Computed values

1. HfSc4N4 (space group R-3m), carbon interstitial: LDA binding energy of one added C atom 1.78 eV, volume that one added C atom takes up 0.2 Å³, change of the cell's net moment with one C atom added 0.00 μB